At the r2SCAN level, AlSiP3 (Pnma) shows a density of 2.77 g/cm³, an energy above competing phases of 13 meV/atom and a cohesive energy of 4.07 eV/atom.
According to r2SCAN, NaScGe2O6 (C2/c) has a highest vibration at Γ, without the longitudinal shift of 911 cm⁻¹, a share of the strongest infrared line between 770 and 1250 cm⁻¹ in the strength of all of 16 %, a strength of the strongest infrared line between 770 and 1250 cm⁻¹ of 1127 km/mol per formula unit and a strength per volume of all the infrared lines between 770 and 1250 cm⁻¹ of 17.66 km/mol per Å³.
At the r²SCAN, with independent particles level, Fe8Co (I4/mmm) shows a film's extinction coefficient k at 193 nm of 1.61 and a film's refractive index n at 193 nm of 0.81.
According to r²SCAN, with independent particles, MnCu4Sn (F-43m) has a film's extinction coefficient k at 365 nm of 2.84 and a film's refractive index n at 365 nm of 1.82.